r2SCAN+rVV10 run on tetramethylethylenediamine adsorbed on α-cristobalite SiO2(101) with 4.9 single silanols per nm², undissociated, 0.61 molecules/nm² finished: closest H···N hydrogen-bonding contact, surface O-H as donor = 1.58 Å, largest Δd(C-N) on adsorption = 0.013 Å
r2SCAN+rVV10 run on MeSO3H adsorbed on β-Si3N4(0001) with 6.0 F and 6.0 NH per nm², coverage 0.67 per nm², intact finished: shortest O-H···F hydrogen bond length, from adsorbate H to acceptor F = 1.79 Å, largest Δd(S-O) on adsorption = -0.022 Å